DFT results

| formula | symmetry | case | theory | remark | result |
|---|---|---|---|---|---|
| CH2CC(O)CHCCC* → CHCC(O)CHCCC* + H* on Ir(211) | - | - | rev-vdW-DF2 | - | C-H distance in the transition state (breaking bond) 1.45 Å; magnitude of the transition state's imaginary frequency (rigid slab) 803 cm-1; net Bader charge on the adsorbate in the transition state -0.90 e; zero-point correction to the forward barrier -0.15 eV |
| Mo native oxide, modeled as a-MoO3 with 4.1 OH/nm² | - | reaction O-[C3H9Si]* + Hf(NMe2)4 → O-Hf(NMe2)3* + [C3H9Si]NMe2 (Hf(NMe2)4 = tetrakis(dimethylamido)hafnium) at a full inhibitor layer of (dimethylamino)trimethylsilane (bound by SiMe3(NMe2) + H* → SiC3H9* + C2H7N; 2.7 per nm²), less one molecule per cell,, 1.46 nm² supercell | rev-vdW-DF2//r2SCAN+rVV10 | not checked against measurements; from a constrained structure, not a true saddle; its electronic state is in doubt; may be too low, as electrons probably enter the slab's coarsely sampled conduction band; one patch of a glass that a learned potential made | transition-state energy (relative to the separated reactants) 1.66 eV; activation barrier (from the adsorbed state) 2.82 eV |
| Li-site Nb at the (11-20) 180° domain boundary in R3c LiNbO3 | - | Y wall, defect charge +4 e, site (0.25, 0.25, 0.25) of the paraelectric rhombohedral parent cell, A_wall = 82 Å² per defect | r2SCAN on r2SCAN+rVV10 geometries | not checked against measurements; a deeper place may be missing; uncorrected for its images' field, which can attract the wall | binding energy to the wall (positive if they attract) 0.080 eV |
| InGaZnO4 (indium gallium zinc oxide) | #10 | Si–vacancy complex (Si_Ga–Vac_Ga), chemically ordered cations, lowest-energy relaxed structure in each charge state | HSE06 | not checked against measurements | lowest principal value of the elastic dipole (positive if it expands the crystal) (charge -2, Fermi level at the valence band top) -2.6 eV; middle principal value of the elastic dipole (positive if it expands the crystal) (charge -2, Fermi level at the valence band top) 3.5 eV; highest principal value of the elastic dipole (positive if it expands the crystal) (charge -2, Fermi level at the valence band top) 9.0 eV |
| gaseous BCl(OtBu)⁻ | - | singlet, in loosely held pieces, anion of: (tert-butoxo)chloroboron | ωB97X-D3(BJ) | - | Hirshfeld charge on the B atom -0.11 e; Hirshfeld charge on the Cl atom -0.76 e |
| amorphous mixed oxide of indium, gallium and zinc in the atomic proportions 1:4:1 | - | In atom (neighbours O at 2.11, 2.11, 2.17, 2.19, 2.26 and 2.57 Å; nearest metal Ga at 3.29 Å; 5.13 Å from the defect) at an O vacancy (charge +1; the missing O was bonded to 1 Ga and 2 Zn; nearest metals Ga at 1.8 Å, Zn at 2.0 Å, Zn at 2.3 Å, Ga at 3.2 Å and Ga at 3.5 Å) | HSE06 on r2SCAN geometries | not checked against measurements; a learned potential made the glass; this method's Ga and In couplings were 30 to 70% too small in two measured radicals; the isotropic part lacks core polarization; this form is never the stable one in HSE06 | isotropic ¹¹⁵In hyperfine coupling 86.0 MHz; principal ¹¹⁵In hyperfine value (smallest in size) 83.0 MHz; principal ¹¹⁵In hyperfine value (middle in size) 84.0 MHz; principal ¹¹⁵In hyperfine value (largest in size) 91.0 MHz |
| bare W(110) surface | - | chlorotrimethylsilane adsorbed, 1.13 nm² surface unit cell, gas-phase pressure of 10 Pa | transition-state theory on rev-vdW-DF2//r2SCAN+rVV10 | this method missed its lab check on desorption | log10 of the equilibrium fractional coverage by the intact molecule, ignoring reactions (250 °C) -6.1 |
| inward diffusion of H at the Pt(111) surface | - | the most weakly bound atom of an adsorbed layer of 14.8 H atoms/nm² (7 per cell), with the others left on the surface, from its most stable site on the surface to that up to 2.15 Å deep | r2SCAN+rVV10 on rescaled rev-vdW-DF2 geometries | not checked against measurements | overall barrier (without zero-point energy) 0.94 eV |
| a-SiO2 with an OH site density of 4.1 sites/nm² | - | reaction O-H* + Ru(PhEt)(Et-chd) → O-Ru(PhEt)(Et-chd·H)* (Ru(PhEt)(Et-chd) = (1-ethyl-1,4-cyclohexadiene)(ethylbenzene)ruthenium) at a full inhibitor layer of bis(dimethylamino)dimethylsilane (bound by SiMe2(NMe2)2 + H* → SiC4H12N* + C2H7N; 2.1 per nm²), 1.45 nm² supercell | r2SCAN+rVV10 | not checked against measurements; a structure isn't fully relaxed; from a constrained structure, not a true saddle; includes a rearrangement of the surface; one patch of a glass that a learned potential made; the slab has a lower form | transition-state energy (relative to the separated reactants) 3.01 eV; activation barrier (from the adsorbed state) 3.87 eV; shift of the transition-state energy by the inhibitor (inhibited less uninhibited surface, each at its best site) 3.81 eV |
| polar orthorhombic (Pca21) HfO2 with Ba on 3.12% of the cation sites and compensating vacancies on 1.56% of the O sites | - | (001) film at -3% biaxial strain, one quasi-random Hf31BaO63 cell, uniform polarization reversal with the polar and spacer layers swapping roles | HSE06 on r2SCAN+rVV10 geometries | - | calculated band gap (at the transition state) 5.70 eV |
| amorphous mixed oxide of indium, gallium and zinc in the atomic proportions 4:2:3 | - | O atom (bonded to 1 In, 1 Ga and 1 Zn; to 1 In and 2 Ga without the defect; 1.88 Å from the defect) at an O vacancy (charge +2; the missing O was bonded to 2 In, 1 Ga and 1 Zn; nearest metals Ga at 2.0 Å, In at 2.1 Å, In at 2.5 Å, Zn at 2.6 Å and Zn at 3.2 Å) | r2SCAN | such values missed their lab check; a learned potential made the glass; the sign means little, as η is near 1 | quadrupole coupling C_Q of ¹⁷O 4.04 MHz; field-gradient asymmetry η 0.94 |
| a-In-Ga-O (cation ratio In:Ga = 3:1) | - | O atom (bonded to 2 In and 1 Ga; 3.44 Å from the defect) at an O vacancy (charge +2; the missing O was bonded to 4 In; nearest metals In at 2.0 Å, In at 2.2 Å, In at 2.3 Å, In at 3.0 Å and Ga at 3.2 Å) | HSE06 on r2SCAN geometries | such values missed their lab check; a learned potential made the glass | quadrupole coupling C_Q of ¹⁷O -4.14 MHz |
| wurtzite GaN with Zn on 8.33% of the cation sites and Hf on 8.33% of the cation sites | - | (0001) film at -2% biaxial strain, one quasi-random Ga40Zn4Hf4N48 cell | LDA | not checked against measurements | lattice constant a 3.129 Å; lattice constant c 5.223 Å |
| amorphous In-Zn oxide (In:Zn = 1:5) | - | O atom (bonded to 2 In and 1 Zn; 3.70 Å from the defect) at interstitial H (charge +1; as a hydroxyl; nearest metals Zn at 2.4 Å, Zn at 2.4 Å, Zn at 2.6 Å, Zn at 2.7 Å and Zn at 2.7 Å) | r2SCAN | not checked against measurements; a learned potential made the glass; without the cell's charged background, about 0.2 eV higher per unit of positive charge; with the core hole its sign may differ | initial-state O 1s binding-energy shift (relative to its element's mean in the defect-free film) -0.44 eV; initial-state O 1s binding-energy shift (relative to the same atom without the defect) 0.13 eV |
| TiN (titanium(III) nitride) | #225 | unsupported (111) film with a thickness of 0.61 nm, made, 5 atomic layers thick, Ti-terminated top and bottom, current in the [1-21] direction at 300 K | PBEsol on rescaled r2SCAN geometries | not checked against measurements | ballistic conductance per width (Fermi level shifted by -0.2 eV) 6.70 G₀/nm; ballistic conductance per width (Fermi level shifted by -0.1 eV) 6.23 G₀/nm; ballistic conductance per width (Fermi level shifted by +0.1 eV) 5.29 G₀/nm; ballistic conductance per width (Fermi level shifted by +0.2 eV) 5.85 G₀/nm |
| the gas-phase protolysis WCl5 + HI → WCl4I + HCl | - | - | transition-state theory with Eckart tunneling on ωB97M-V//ωB97X-D3(BJ) | this method missed its lab check on rates; strong spin-orbit coupling is left out | log10 of the rate constant in cm³ molecule⁻¹ s⁻¹ (100 °C, high-pressure limit) -16.8; log10 of the rate constant in cm³ molecule⁻¹ s⁻¹ (200 °C, high-pressure limit) -16.1; log10 of the rate constant in cm³ molecule⁻¹ s⁻¹ (300 °C, high-pressure limit) -15.5; log10 of the rate constant in cm³ molecule⁻¹ s⁻¹ (400 °C, high-pressure limit) -15.1 |